Formula & System & Theory & Remark & Interfacial O–Rh contact density (O in the film, Rh in the electrode) [per nm²] & Shortest O(film)–Rh(electrode) distance [Å] & Mean interfacial bond length between film O and electrode Rh [Å] & Interfacial Zr–Rh contact density (Zr in the film, Rh in the electrode) [per nm²] & Shortest Zr(film)–Rh(electrode) distance [Å] & Mean interfacial bond length between film Zr and electrode Rh [Å] \\
\hline
a shorted capacitor of polar (Pca21) Hf0.5Zr0.5O2 (001) between Rh(111) electrodes & 8 cation planes thick, ordered alloy, fcc Rh strained to fit the film, abrupt single-domain model, polarization counted from cubic fluorite, at the interface that the polarization points toward & r2SCAN+rVV10 & not checked against measurements; the electrode is strained by up to 5.4% & 7.6 & 2.14 & 2.17 & 18.9 & 2.62 & 3.26 \\